DFT results

Compound, Case, Method, Remark, E − EV of amorphous In₃GaZn₂O₈ for the vertical 0 → -1 transition [eV], Ionic relaxation energy in charge state -1 after a vertical transition from charge state 0 [eV], ΔQ (0/-1) [amu^½ Å]
Zn on Al's site near the interface of amorphous Al2O3 on amorphous In3GaZn2O8, "0.3 Å into the amorphous In3GaZn2O8 from interface 1, at a site bonded to 5 O", HSE06, one site in one model; a metastable level; this method missed its lab check; includes rebonding, 2.84, 1.81, 9.3